* BaMg2Cu2 in I4/mmm: SG4 (remark: without LO-TO splitting) maximum zone-center phonon frequency (no LO-TO splitting) 251 1/cm
* Ba2La4S5O3 in Cm: PBEsol+D3 (remark: doubtful: it includes the strain energy of another functional's geometry) energy relative to the composition-weighted average of BaLa2O4 and BaLa2S4 in their Fd-3m forms 18.84 meV per atom